Calculated properties

crystal & symmetry & system & functional & density of states within about 0.4 eV of the Fermi energy [states/eV per atom] \\
\hline
AgMg4Pd2Rh & R-3m & point defect V_{Pd}^0, simulation box of 32 atoms & r2SCAN & 0.385 \\